Calculated properties

crystal, case, theory, remark, energy difference from the AcBbA BcCaB-stacked bilayer [meV per unit cell], vertical separation between the closest atomic planes of neighboring layers [Å], electrostatic potential offset between vacuum plateaus (top minus bottom) [mV]
a bilayer of α-In2Se3-type Al2Se3 (fourfold side down) on α-In2Se3-type Al2Se3 (fourfold side up) with its upper layer shifted 1/6 of the cell's long diagonal from AcBbA AbBcA stacking, "sites lettered from the bottom, anions in capitals, AcBbA BcCaB is at 1/3", r²SCAN+rVV10, not checked against measurements, 37.70, 3.674, 0.8